| Compound | Space group | Case | observed | Functional | Remark | Result |
|---|---|---|---|---|---|---|
| indium arsenide | P3m1 | neutral point defect V_In, +2% biaxial strain in the (0001) plane, 36-atom supercell | - | HSE06 | - | total spin magnetic moment of the cell 3 μB; maximum local spin moment 0.248 μB |
| Ba2P(10-11) surface | R-3m | 7.8 Å thick film | - | SevenNet-0 (machine-learned potential) | - | surface formation energy 0.33 J/m2 |
| Co2InSb | C2/m | - | - | PBEsol | - | volume per atom 15.9 A^3/atom |
| NbW | P2_1/m | - | - | PET-MAD-S 1.6 (machine-learned potential) | - | E_f -0.04 eV per atom |
| HfSnTe2S2 | P2/m | - | - | LDA | - | volume per atom 26.0 A^3/atom |
| BaCuP | P63/mmc | (11-20) surface, 4.1 Å film | - | PBE | - | electron affinity (EA) 1.47 eV |
| AgBiAsI | P3m1 | (11-20) surface, 4.3 Å film | - | PET-OMat-S (machine-learned potential) | - | surface formation energy 0.17 J/m2 |
| AlInO3(10-10) surface | P6_3/mmc | 8.5 Å thick film | - | rev-vdW-DF2 | - | ionization energy 5.87 eV |
| ZrMoTe8 | P422 | - | - | revPBE | doubtful: it includes the strain energy of another functional's geometry | E_f -0.29 eV per atom |
| tetragonal γ-lithium aluminate(001) surface | - | 11.0 Å thick film | - | PBEsol | - | ionization energy 6.34 eV |
| bismuth oxyselenide | I4/mmm | - | - | PBE | - | calculated largest energy gap near the Fermi level 0.401 eV; calculated E_LUMO − E_HOMO 0.401 eV |
| CoNiCu2 | P4mm | Au substituting for Cu (next to 8 Cu and 4 Ni), under -3.6% of biaxial strain in the (001) plane, 1 in 18 | - | PBEsol | doubtful: it includes the strain energy of another functional's geometry | substitution energy 0.72 eV |
| quartz (silica) | P3_221 | (0001) face, 9.1 Å thick film | bulk SiO2 (quartz, P3121): band gap = 9.0 eV (approximate) | HSE06@PBE | - | calculated bandgap energy 5.65 eV |
| Tl3VSeS3 | R3m | - | - | r2SCAN0 | - | calculated bandgap energy 3.13 eV |
| TiMo2 | Fmmm | - | - | PBE | - | density of electronic states g(E) within roughly 0.2 eV on either side of the Fermi level 1.032 states/eV per atom; average Fermi velocity 4.675 10⁵ m/s |
| Mo2S3Te | - | isolated sheet | - | LAK | doubtful: it includes the strain energy of another functional's geometry | E_f -0.74 eV per atom |